Calculated properties

We ran DD-PBE0 on Fe substituting for Pt in Rb2PtTe2 (C2/m) (1 in 7) (remark: doubtful: the run may have ended in a false, metastable or unconverged electronic or spin state) and found that its theoretical widest gap in the density of states around E_F is 1.514 eV, its theoretical energy of the lowest unoccupied state relative to the highest occupied state is 1.514 eV, its M_tot per cell is 4 μB and its largest on-site spin moment is 3.407 μB.

We ran HSE06 on Cu2 Mg1 Se4 Si1 (No. 31) and found that its theoretical widest gap in the density of states around E_F is 2.114 eV and its theoretical energy of the lowest unoccupied state relative to the highest occupied state is 2.114 eV.

When N substituting for O in Cs2Li3GaO4 (Ibam) (1 in 16) is calculated with HSE06, the theoretical widest gap in the density of states around E_F is 2.481 eV, the theoretical energy of the lowest unoccupied state relative to the highest occupied state is 2.481 eV, the M_tot per cell is 1 μB and the largest on-site spin moment is 0.672 μB.

We ran PBEsol on Cs2ZnSi (Cmcm) and found that its theoretical widest gap in the density of states around E_F is 0.491 eV and its theoretical energy of the lowest unoccupied state relative to the highest occupied state is 0.491 eV.